Calculated properties

Formula  Symmetry  Method  Bulk elastic modulus [GPa]
Ga3PNSb  No. 8  SevenNet-0 (machine-learned potential)  46
SrAl2Se4  No. 97  GGA-PBEsol  35